Simulation summary

formula & symmetry & case & theory & remark & result \\
\hline
HfSiO4/Si(001) & - & Si atom (bonded to 3 Si at 2.29 to 2.41 Å; 0.0 Å from the defect's centre; 1.0 Å into the Si from the interface) at a Si dangling bond (backed by three Si) (charge +1; 1.0 Å into the Si from the interface) in a stack & HSE06 & one small model of the interface & intrinsic-atomic-orbital (IAO) charge of Si (ground state) 0.22 e \\
Al3Sc & Pm-3m & interstitial O, most stable site, O next to 3 Al and 1 Sc, O taken from H2O with release of H2 & r2SCAN+rVV10 on rescaled r2SCAN geometries & not checked against measurements & solution energy (without zero-point energy) -0.66 eV; solution energy (with zero-point energy from r2SCAN) -0.87 eV \\
near-interfacial V_O defect with one N atom added, a-SiO2 on a-InGaZnO4 & - & 1.3 Å into the amorphous InGaZnO4 from interface 1 & TASK & one site in one model; a metastable level in HSE06; the passivant doesn't stay bonded at the defect; includes a wider rearrangement of the stack; the same calculation in HSE06 missed its lab check & transition level above valence band of amorphous InGaZnO4 (+3/+2) 1.26 eV \\
(0001)-oriented β-Si3N4 with surface concentrations of 6.0 × 10¹⁴ NH2/cm² and 6.0 × 10¹⁴ NH/cm² & - & surface N atom (bonded to 3 Si, and to Hf of the adsorbate; 1.2 Å below the adsorbate-free surface's top heavy atom) beside the adsorbed product of the step N-H* + N-Hf(NMe2)3* → (N)2Hf(NMe2)2* + HNMe2 (earlier: Hf(NMe2)4 binds at N-H and loses NMe2 as HNMe2), coverage 0.67 per nm² & r2SCAN ΔSCF on r2SCAN+rVV10 geometries & its lab check passed, but had no case like this; the product may have lower forms & core-level N 1s binding energy (from the vacuum level of the adsorbate-free surface, calibrated to one measured line) 400.72 eV; core-level N 1s binding-energy shift (relative to the substrate's own line) 0.30 eV; initial-state part of the N 1s shift (relative to the substrate's own line) 0.29 eV; final-state (screening) part of the N 1s shift (relative to the substrate's own line) 0.01 eV \\
amorphous In-Ga-Zn oxide (In:Ga:Zn = 4:2:3) & - & Zn atom (bonded to 3 O at 1.80 to 1.97 Å), defect-free, quenched sample 1 & r2SCAN with semicore states & such values missed their lab check; a learned potential made the glass & quadrupole coupling C_Q of ⁶⁷Zn 52.2 MHz \\
zinc-blende gallium(III) phosphide & - & Cu replacing Ga (Cu_Ga), charge -2, no free-carrier scattering, 1e20 defects/cm³ & PBEsol (partly with r2SCAN force constants) + T-matrix and Boltzmann transport & the same calculation in r2SCAN missed its lab check on dopants that give free carriers; the defect's scattering is probably a little low; the change in the bonds probably reaches beyond the atoms calculated & lattice thermal conductivity at 300 K (with only the defect's force-constant change) 74.4 W/(m K) \\
methylated amorphous SiO2 with 2.8 Si-CH3/nm² and 1.4 OH/nm² (model of SiOCH) & - & reaction O-H* + RuCp2 → O-Ru(C5H5)* + CpH (RuCp2 = bis(cyclopentadienyl)ruthenium) at a full inhibitor layer of (dimethylamino)trimethylsilane (bound by SiMe3(NMe2) + H* → SiC3H9* + C2H7N; 0.7 per nm²), 1.45 nm² cell & r2SCAN+rVV10 & one patch of a glass that a learned potential made; the slab may have a lower form & Bader charge of the reacting O atom at the transition state -1.44 e; Bader charge of the reacting H atom at the transition state 0.41 e; Bader charge of the reacting Ru atom at the transition state 0.82 e; Bader charge of the reacting C atom at the transition state -0.17 e \\
amorphous InGaZnO4 of low density (5.24 g/cm³) & - & O atom (bonded to 1 In, 1 Ga and 1 Zn; 2.75 Å from the defect) at an O vacancy (charge +2; the missing O was bonded to 1 Ga and 2 Zn; nearest metals Zn at 1.9 Å, Zn at 2.0 Å, Ga at 2.2 Å, Zn at 3.3 Å and Ga at 3.5 Å) & r2SCAN & such values missed their lab check; a learned potential made the glass & quadrupole coupling C_Q of ¹⁷O 5.94 MHz; field-gradient asymmetry η 0.23 \\